AlBN<sub>2</sub> (space group #115), +1.5% biaxial strain parallel to (001) by PBEsol on HSE06 bands + SOC -> electron mobility at 300 K (mean over directions) 597.7 cm²/(V s), electron mobility at 300 K (in the strained plane, on average) 698.6 cm²/(V s), electron mobility at 300 K (normal to the strained plane) 396.0 cm²/(V s), hole mobility at 300 K (mean over directions) 81.08 cm²/(V s), hole mobility at 300 K (in the strained plane, on average) 91.30 cm²/(V s), hole mobility at 300 K (normal to the strained plane) 60.64 cm²/(V s)
fcc Ca, [001]–[110] shear strain: +3% by GGA-PBEsol -> density of states within about 0.2 eV of the Fermi level 1.226 states/eV per atom, Drude plasma energy (mean over directions) 3.982 eV, resistivity times mean free path, ρλ (mean over directions) 12.73 10⁻¹⁶ Ω m², energy relative to the unstrained cell 1.612 meV/atom, shear stress 0.449 GPa
AlMoNbTi (space group #216) by revPBE (remark: doubtful) -> density of states within about 0.2 eV of the Fermi level 0.360 states/eV per atom
Al<sub>2</sub>BSb<sub>3</sub> (space group #156) by PET-OMAD-S (machine-learned potential) (remark: without LO-TO splitting) -> highest zone-center phonon 540 cm-1